Calculated properties

gaseous InH2(OiPr), name: dihydrido(isopropoxo)indium / G0W0@ωB97X-D3(BJ)//ωB97X-D3(BJ) (remark: not checked against measurements) / binding energy of occupied level 14, counted from the highest, with levels of like energy grouped 23.7 eV / binding energy of occupied level 15, counted from the highest, with levels of like energy grouped 24.8 eV / binding energy of occupied level 16, counted from the highest, with levels of like energy grouped 24.9 eV / binding energy of occupied level 17, counted from the highest, with levels of like energy grouped 29.6 eV
Ge dangling bond (backed by two O and one Ge) with P in place of the Ge near the interface of GeO2 on Ge(001) (model 2), 1.2 Å deep in a-GeO₂, measured from interface 1 / DFT-r2SCAN (remark: one site in one model; not checked against measurements) / passivation reaction energy (negative if exothermic) exchanging atoms with black P and Ge (Fermi level at mid-gap of Ge) -0.90 eV
gas-phase abstraction Ru(C2H5)Cp(CO)2 + O → Ru(C2H4)Cp(CO)2 + OH / PBE0-D3(BJ)//ωB97X-D3(BJ) (remark: the same calculation in ωB97M-V missed its lab check on activation energies) / enthalpy of activation at 298 K (triplet pathway, from separated reactants) -14.7 kJ mol⁻¹
bare Cu(111), N atom (bonded to 2 C and Si) of intact adsorbed SiH2(NMe2)2, coverage 1.14 per nm² / PBEsol ΔSCF on r²SCAN+rVV10 geometries (remark: not checked against measurements; the hole is probably overscreened in this small cell) / core-level N 1s binding-energy shift (relative to N bonded to 2 C and Si in gaseous SiH2(NMe2)2, after adding the adsorbate-free surface's work function) -0.48 eV
hydrogen interstitial near the interface between orthorhombic HfO₂(100) and amorphous Al₂O₃, 1.5 Å into the orthorhombic HfO2 from interface 1, bonded to 1 Hf + 1 O at charge +1, bonded to 2 Hf at charge -1, Fermi level at the VBM of orthorhombic HfO2, against H2 molecules / DFT-HSE06 (remark: one site in one model; the H stays a proton, with its electrons on the stack's own atoms; not checked against measurements) / ΔHf (q = 0) 2.50 eV
S located at the Σ7 (0001) twist grain boundary of hcp Ru, solute concentration at the boundary of 1 atom/1.33 nm² / DFT-r2SCAN (remark: only its sign was checked against measurements) / Rice-Wang strengthening energy per solute atom (positive = strengthening, negative = embrittling), solute in its most stable site on either fracture surface -3.31 eV / segregation-induced change in ideal work of fracture per unit area, solute at its most stable site on either fracture surface -0.40 J/m^2
Al₃Ni₂ (#164), Pt diffusion by exchange with a vacancy, substitutional on the Al site, paired with V_Al / RPBE on r²SCAN geometries (remark: not checked against measurements; the host rearranges differently round the pair and the lone vacancy; in the lowest pair an atom of Ni has filled the Al vacancy and left its own site empty) / solute–vacancy binding enthalpy at 0 K (positive when the pair is bound) 0.42 eV
α-gallium nitride, pair made of interstitial N and a Si-for-Ga substitution (Nᵢ–Si_Ga), charge +1, spin 1/2, about Cs symmetry, nucleus: N with 1 N at 1.35 Å and 2 Ga at 1.90 Å, part of the defect and with the most spin / DD-PBE0 on HSE06 geometries / isotropic part of the nitrogen-14 hyperfine tensor 26.7 MHz / nitrogen-14 anisotropic hyperfine parameter (A∥ − a)/2 34.8 MHz / e²Qq/h (¹⁴N) -3.47 MHz / Voronoi spin population of the atom 0.659 electrons
Zn₂SnO₄ (P₄₁₂₂) with 6.25% of the Zn sites occupied by Mo (1.5×10²¹ cm⁻³), neutral dopant in a periodic supercell, site coordinated by 6 O, undoped r2SCAN lattice parameters, without SOC / DFT-r2SCAN (remark: not checked against measurements) / Fermi energy above the conduction band edge for jellium doping of the pure host to the same electron density 1.388 eV
SiOₓ glass (x = 1.75, simulated as Si₄₀O₇₀), reaction Si-O + HBr → Si-Br + H-O of one molecule with one Si-O bond, one site chosen for a low TS energy: bond length 1.63 Å, Si under attack bound to 3 O and 1 Si, departing O bound to 2 Si, ∠Si–O–Si = 129° / PBE0-D3(BJ) on r²SCAN+rVV10 geometries (remark: the glass is a bond-switching model; the highest of 2 saddles) / theoretical HOMO–LUMO gap of the transition-state cell at Γ 6.49 eV
initially bare Pd(111), after adsorbing 15.3 Cl per nm², reaction HCl(g) → Cl(surface) + 1/2 H2(g), 0.79 nm² cell / r²SCAN+rVV10 (remark: this method missed its lab check; a rebuilt layer, which a real surface needn't reach; its electronic state is in doubt; r2SCAN+rVV10's magnetism here may be an artefact) / coverage-averaged reaction energy, 0 → this coverage -0.32 eV
reaction AlH3(N(CH3)3)* → AlH3* + N(CH3)3* on Al/Ir-terminated IrAl(110) precovered with 6.8 Cl per nm², 1.02 nm² of surface per periodic cell / rev-vdW-DF2 / breaking Al-N bond distance at the TS 3.43 Å / ν_imag of the transition state (magnitude, slab frozen) 33 1/cm / net Bader charge of the adsorbate at the transition state 1.00 e / ΔZPE‡ (forward) -0.12 eV
amorphous InGaZnO_x (In/Ga/Zn molar ratio 2/1/3), Zn atom (bonded to 3 O; to 4 O without the defect; 2.43 Å from the defect) at interstitial H (charge -1; as a hydroxyl; nearest metals Zn at 2.1 Å, Zn at 2.3 Å, Zn at 2.4 Å, In at 2.5 Å and In at 2.7 Å) / HSE06 on r²SCAN geometries (remark: such values missed their lab check; a learned potential made the glass; the structure isn't a minimum in HSE06; metals trap two of the electrons, and in HSE06 such forms are almost never as stable as charge +1; includes a lasting rearrangement of the glass) / C_Q(⁶⁷Zn) -14.5 MHz
tetragonal strontium titanate, Re-for-Ti substitution (Re_Ti), total magnetic moment 0 μB for q = +3 and 1 μB for q = +2 / DFT-HSE06 (remark: the carrier changes its orbital on the way; depends on the cell's size; may include a distortion of the host itself; such barriers missed their lab check, and real ones can be far lower) / Marcus electron-capture barrier, q = +3 0.03 eV / ΔEb for hole capture, q = +2 (classical, from potential energy curves along the configuration coordinate) 0.35 eV / Marcus hole-capture barrier, q = +2 0.34 eV
amorphous Ga-Zn-O with Ga:Zn = 2:1, Ga atom (bonded to 4 O; 3.67 Å from the defect) at an O vacancy holding two H (charge +2; as one H on metal and a hydroxyl; the missing O was bonded to 2 Ga and 1 Zn; nearest metals Ga at 1.8 Å, Ga at 1.9 Å, Zn at 3.2 Å, Ga at 3.4 Å and Ga at 3.5 Å) / HSE06 on r²SCAN geometries (remark: such values missed their lab check; a learned potential made the glass) / gallium-71 quadrupolar coupling C_Q -16.8 MHz
β-gallium oxide (#12), pair made of a Zr-for-Ga substitution and a Ca-for-Ga substitution (Zr_Ga–Ca_Ga), most stable geometry for each charge state / DD-r²SCAN (remark: the supercell may bias an open shell's anisotropy; not checked against measurements) / ∂E^f/∂ε_biax, (001) plane, tensile ε > 0, q = +1, EF = VBM -376 meV/% / slope of defect formation energy vs. tensile strain, uniaxial stress along [100], charge +1, Fermi level at the valence band edge -83 meV/%
CH₃C(O)CC(CH₃)O* → CH₃CCC(CH₃)O* + O* on Co/Si-terminated CoSi₂(110) / harmonic transition-state theory on r²SCAN+rVV10//rev-vdW-DF2 (remark: the same calculation in rev-vdW-DF2 missed its lab check on barriers) / log10 of the site-normalized backward rate constant in s⁻¹ at unit coverages, 300 °C -1.3
acid hydrolysis of the In–O bond in the In₂O₃ cluster model In(OH)₂(H₂O)-OIn(OH)₂(H₂O) by aqueous H₃O⁺, 3 more waters included explicitly, 1 mol dm⁻³ etchant, proceeds by hydrolysis / LC-ωPBE-D3(BJ)/SMD//B3LYP-D4 (remark: this method missed its lab check; includes the metal's uptake of water; the metal may hold too few waters; forms with a further bridge, which can be much lower, were left out) / complexation free energy at 25 °C (reactant complex minus separated reactants) -88.2 kJ mol⁻¹ / ΔG‡ (In–O cleavage, 25 °C, vs. separated reactants) -43.6 kJ mol⁻¹ / Gibbs free energy of the product complex relative to the separated reactants at 25 °C -62.6 kJ mol⁻¹
wurtzite zinc oxide (#186), Feᵢ migration, path: the lowest for long-range travel within one plane, charge +2 / DFT-PBEsol (remark: a rival form or path lies close; the supercell may bias an open shell's anisotropy; not checked against measurements) / lowest eigenvalue of the saddle-point elastic dipole tensor relative to the orientation-averaged ground state (positive for lattice expansion) 1.7 eV / middle principal value of the elastic dipole difference between the transition state and the orientational average of the ground state, positive for expansion 2.6 eV / largest principal value of the saddle-point elastic dipole tensor relative to the orientationally averaged ground-state dipole tensor (positive for lattice expansion) 4.6 eV
SnS-type monolayer of PbGeS₂ (Ge and S above, Pb and S below), PE phase, fully optimized cell / DFT (LDA) (remark: not checked against measurements) / total energy with respect to the polar structure 77.72 meV per 4-atom cell
amorphous SiBCN containing 8 atomic percent hydrogen (modeled as Si₂₈B₂₄N₅₄C₈H₁₀), reaction B-C + CH3OH → B-OCH3 + H-C of one molecule with one B-C bond, minimum over the sampled bonds of this type / r²SCAN+rVV10 (remark: this method missed its lab check on reaction energies; the glass is a bond-switching model; this glass's gap and easiest reactions may be those of defects; the attacked bond doesn't fully break) / reaction energy ΔE referenced to the isolated molecule and the bare glass, negative if favorable -2.27 eV
AlH(CH₃)₂ adsorbed on (111)-oriented, Al/Sc-terminated Al₃Sc after prior adsorption of 8.6 CH₃ per nm², 1.16 nm² of surface per periodic cell / r²SCAN+rVV10//rev-vdW-DF2 (remark: the same calculation in rev-vdW-DF2 missed its lab check on clean surfaces) / adsorption energy (negative values indicate binding) -0.60 eV
amorphous InGaZnO_x (In/Ga/Zn molar ratio 1/2/1), O atom (bonded to 3 Ga; 2.76 Å from the defect) at interstitial H (charge -1; as a hydroxyl; nearest metals Ga at 2.4 Å, Ga at 2.4 Å, In at 2.8 Å, Ga at 2.9 Å and Ga at 3.0 Å) / DFT-r2SCAN (remark: such values missed their lab check; a learned potential made the glass; it may ionize in a larger cell; metals trap two of the electrons, and in HSE06 such forms are almost never as stable as charge +1; includes a lasting rearrangement of the glass; the sign means little, as η is near 1) / ¹⁷O C_Q 5.45 MHz / ηQ 0.90
α-cristobalite SiO₂(101) surface with a coverage of 4.9 F/nm², etch step (*O)2SiF2 + Cl2(g) → (*O)SiClF2 + *OCl (Cl2 breaking the Si-O back bond; once the site has reacted with 1 HF), computational cell spanning 1.63 nm² in the surface plane / HSE06-D3(BJ)//r²SCAN+rVV10 with a CCSD(T) cluster correction (remark: not checked against measurements) / adsorption energy E_ads before reaction (negative = exothermic) -0.26 eV / product energy relative to the separated reactants 1.18 eV